DFT results

formula & space group & functional & result \\
\hline
ZrInSn & Cmcm & PET-MAD-S 1.6 (machine-learned potential) & modulus of rigidity (Hill average) 49.30 GPa; polycrystalline Young's modulus (Hill) 123.1 GPa; Voigt-Reuss-Hill Poisson ratio ν$_{VRH}$ 0.248; longitudinal sound velocity v$_{l}$ (polycrystalline) 4.311 km/s; S-wave velocity of the polycrystalline material 2.495 km/s; Debye temperature from elastic constants 291.2 K \\
rhombohedral Al$_{2}$Ga$_{3}$In$_{2}$Sb$_{7}$ & #160 & PET-OMat-S (machine-learned potential) & modulus of rigidity (Hill average) 23.07 GPa; polycrystalline Young's modulus (Hill) 58.30 GPa; C$_{11}$ 74.70 GPa; C$_{12}$ 25.85 GPa; C$_{13}$ 21.13 GPa; C$_{33}$ 84.43 GPa \\
orthorhombic Ga$_{3}$Nb$_{2}$Si & #70 & SevenNet-0 (machine-learned potential) & modulus of rigidity (Hill average) 58.66 GPa; polycrystalline Young's modulus (Hill) 158.1 GPa; Voigt-Reuss-Hill Poisson ratio ν$_{VRH}$ 0.348; longitudinal sound velocity v$_{l}$ (polycrystalline) 5.882 km/s; S-wave velocity of the polycrystalline material 2.842 km/s; Debye temperature from elastic constants 376.5 K \\
VPdCoNi & Pmmm & MACE-MPA-0 (machine-learned potential) & modulus of rigidity (Hill average) 115.7 GPa; polycrystalline Young's modulus (Hill) 292.2 GPa; Voigt-Reuss-Hill Poisson ratio ν$_{VRH}$ 0.263; longitudinal sound velocity v$_{l}$ (polycrystalline) 6.258 km/s; S-wave velocity of the polycrystalline material 3.550 km/s; Debye temperature from elastic constants 507.2 K \\
tetragonal Zn$_{4}$Au$_{5}$Hf & #123 & MACE-MPA-0 (machine-learned potential) & modulus of rigidity (Hill average) 25.87 GPa; polycrystalline Young's modulus (Hill) 72.35 GPa; C$_{11}$ 130.7 GPa; C$_{12}$ 114.2 GPa; C$_{13}$ 110.2 GPa; C$_{33}$ 136.5 GPa \\
LaNbO4 & I41/amd & PBEsol & modulus of rigidity (Hill average) 35.02 GPa; polycrystalline Young's modulus (Hill) 95.51 GPa; C$_{11}$ 200.5 GPa; C$_{12}$ 50.87 GPa; C$_{13}$ 76.50 GPa \\
orthorhombic HgAg$_{2}$GeS$_{2}$Se$_{2}$ & #42 & PBEsol & modulus of rigidity (Hill average) 15.80 GPa; polycrystalline Young's modulus (Hill) 43.59 GPa; Voigt-Reuss-Hill Poisson ratio ν$_{VRH}$ 0.379; longitudinal sound velocity v$_{l}$ (polycrystalline) 3.637 km/s; S-wave velocity of the polycrystalline material 1.606 km/s; Debye temperature from elastic constants 186.9 K \\
triclinic CH$_{3}$N$_{3}$O$_{2}$Se & #2 & rVV10 & modulus of rigidity (Hill average) 6.88 GPa; polycrystalline Young's modulus (Hill) 18.10 GPa; Voigt-Reuss-Hill Poisson ratio ν$_{VRH}$ 0.315 \\